Calculated properties

According to DFT-PBEsol, Sc+Ta co-substituted Hf0.5Zr0.5O2 with the tetragonal P42/nmc structure (cation-site fractions: 6.25% Sc, 6.25% Ta) (zero stress, one Hf14Zr14Sc2Ta2O64 special quasirandom structure (SQS)) (remark: the same calculation in r2SCAN+rVV10 missed its lab check) has a mean static permittivity (at fixed strain) of 64.2, a lowest principal static permittivity (at fixed strain) of 19.6, a middle principal static permittivity (at fixed strain) of 82.4 and a highest principal static permittivity (at fixed strain) of 90.5. At the DFT (r2SCAN) level, monoclinic (P21/c) ZrO2 with N on 3.12% of the anion sites and compensating vacancies on 1.56% of the O sites (clamped to the polar phase's (001) plane at 0% biaxial strain, in its own lowest orientation, Zr32O61N2 cell) (remark: not checked against measurements) shows a mean static permittivity (at fixed strain) of 20.2, a static permittivity normal to the film (at fixed strain, with its long axis along the film's normal and its twofold axis in the film's plane) of 17.3, a mean optical permittivity of 4.96, a lowest principal static permittivity (at fixed strain) of 16.9, a middle principal static permittivity (at fixed strain) of 21.6 and a highest principal static permittivity (at fixed strain) of 22.0.